r²SCAN+rVV10 run on amorphous Al2O3 with 7.2 OH per nm², dicarbonyl(cyclopentadienyl)cobalt adsorbed, 1.11 nm² cell (remark: includes a surface proton's move; one patch of a glass that a learned potential made; the slab has a lower form) finished: minimum interatomic distance between O of the adsorbed molecule and Al of the substrate surface = 2.30 angstrom, net charge of the adsorbed molecule by Bader charge analysis = 0.02 e